Simulation summary

Within DFT (PBEsol), orthorhombic BCo$_{2}$Fe [Pnma, no. 62] is found to have a unit-cell parameter a of 5.198 Å, a unit cell dimension b of 6.485 Å, a unit-cell parameter c of 4.348 Å, a calculated density of 8.363 g/cm³, a mean nearest-neighbour distance of 2.035 Å and a minimum distance from Co to its nearest neighbors of 2.017 Å.

Within vdW-DF-cx, hexagonal NaNbTe2 [P-6m2] is found to have a mean atomic volume of 26 Å^3/atom.